First-principles data

Q: What does r²SCAN give for intermetallic Zr$_{7}$Rh$_{6}$ in R-3m?
A: The density of states within about 0.4 eV of the Fermi energy is 0.794 states/eV per atom.

Q: What does GGA-PBEsol give for MnCu3Fe6Al6 in C2 (+0.5% biaxial strain in the (010) plane)?
A: The density of states within about 0.4 eV of the Fermi energy is 0.980 states/eV per atom, the spin polarization near the Fermi level is -0.93 %, the maximum local spin moment is 2.002 Bohr magnetons, the strain energy is 0.581 meV per atom and the ⟨σ$_{∥}$⟩ (tension positive) is 1.819 GPa.

Task: estimate the GGA-PBEsol result for intermetallic Ta$_{3}$W$_{13}$ in Amm2 (at 2.5 GPa).
Answer: density of states within about 0.4 eV of the Fermi energy 0.407 states/eV per atom

Q: What does r²SCAN give for AuZnPd$_{2}$Pt$_{4}$Mg$_{8}$ in P2/m?
A: The density of states within about 0.4 eV of the Fermi energy is 0.328 states/eV per atom.

Q: What does GGA-PBEsol give for intermetallic MnFe$_{2}$Sn in P4/mmm (on the lattice of MnFe2Al)?
A: The density of states within about 0.4 eV of the Fermi energy is 0.967 states/eV per atom, the spin polarization near the Fermi level is 25.20 % and the maximum local spin moment is 2.553 Bohr magnetons.

Q: What does GGA-PBEsol give for intermetallic Zr$_{2}$TiCo$_{3}$Cu$_{6}$ in Cmmm?
A: The density of states within about 0.4 eV of the Fermi energy is 0.382 states/eV per atom and the energy difference ΔE with respect to the Fmmm ordered configuration is 0.973 meV per atom.

Q: What does HISS give for intermetallic CoRu$_{5}$Sn$_{6}$ in C2/m?
A: The density of states within about 0.4 eV of the Fermi energy is 0.245 states/eV per atom, the spin polarization near the Fermi level is -16.15 % and the maximum local spin moment is 1.920 Bohr magnetons.

Q: What does MVS give for intermetallic MnPb$_{4}$ in Fmmm (on the lattice of MnSn4)?
A: The density of states within about 0.4 eV of the Fermi energy is 0.474 states/eV per atom and the maximum local spin moment is 3.250 Bohr magnetons.

Task: estimate the AM05 result for Al$_{2}$Ba$_{3}$GeSi in Imm2.
Answer: density of states within about 0.4 eV of the Fermi energy 0.519 states/eV per atom

Task: estimate the r²SCAN result for Ag12CuIn3 in P4/mmm.
Answer: density of states within about 0.4 eV of the Fermi energy 0.292 states/eV per atom

Q: What does r²SCAN give for Ca$_{2}$Cu$_{6}$P$_{5}$ (calcium copper phosphide) in I4/mmm?
A: The density of states within about 0.4 eV of the Fermi energy is 0.191 states/eV per atom.

Task: estimate the HSE result for VTi2Si3C6 in P3m1 (-2% uniaxial strain along [11-20]).
Answer: density of states within about 0.4 eV of the Fermi energy 0.178 states/eV per atom